| formula | method | remark | enthalpy of reaction at 298 K [kJ/mol] |
|---|---|---|---|
| gas-phase conversion of Ga(CH₃)₃ to Ga(CH₃S)(CH₃)₂ via protonolysis by CH₃SH with release of CH₄ | PW6B95-D3(BJ)//ωB97X-D3(BJ) | - | -113.8 |
| gas-phase oxidative addition RhCp(CO) + H2S → RhHCp(SH)(CO) | r²SCAN-D4//ωB97X-D3(BJ) | the same calculation in ωB97M-V missed its lab check on transition metals' reaction enthalpies | -170.0 |